{"compound": "TaCu3Po4", "space_group": "P-43m", "method": "r2SCAN+rVV10", "Cu–Po nearest-neighbor distance [angstrom]": 2.66, "Ta–Po nearest-neighbor distance [angstrom]": 2.75}
{"compound": "CH3NH3SnCl3", "space_group": "Pm", "method": "r2SCAN+rVV10", "N–H nearest-neighbor distance [angstrom]": 1.02, "H–C nearest-neighbor distance [angstrom]": 1.09, "H–Cl nearest-neighbor distance [angstrom]": 2.27, "Sn–Cl nearest-neighbor distance [angstrom]": 2.56}
{"compound": "BaNb3S6", "space_group": "P6_3/mcm", "method": "r2SCAN", "Nb–S nearest-neighbor distance [angstrom]": 2.48, "Ba–S nearest-neighbor distance [angstrom]": 3.12}
{"compound": "Pb2Cu(OH)2Br3", "space_group": "I4_1/acd", "method": "r2SCAN+rVV10", "O–H nearest-neighbor distance [angstrom]": 0.97, "Pb–O nearest-neighbor distance [angstrom]": 2.39, "Cu–Br nearest-neighbor distance [angstrom]": 2.43}
{"compound": "Ta10W", "space_group": "C2/m", "method": "r2SCAN", "shortest Ta–Ta distance [angstrom]": 2.80, "Ta–W nearest-neighbor distance [angstrom]": 2.80}
{"compound": "K3LiU3S8", "space_group": "R-3m", "method": "r2SCAN+rVV10", "U–S nearest-neighbor distance [angstrom]": 2.69, "Li–S nearest-neighbor distance [angstrom]": 2.79, "K–S nearest-neighbor distance [angstrom]": 3.14}
{"compound": "Fe3Co2Rh", "space_group": "P4/mmm", "method": "r2SCAN", "Fe–Co nearest-neighbor distance [angstrom]": 2.46, "Fe–Rh nearest-neighbor distance [angstrom]": 2.58}
{"compound": "NbFe2B", "space_group": "Cmcm", "method": "r2SCAN", "Fe–B nearest-neighbor distance [angstrom]": 2.13, "Nb–B nearest-neighbor distance [angstrom]": 2.44}